At the rev-vdW-DF2 level, SnGeSe2 (Pmc21) (-0.5% biaxial strain in the (001) plane) (remark: doubtful) shows a CBM effective mass of 0.22 mₑ.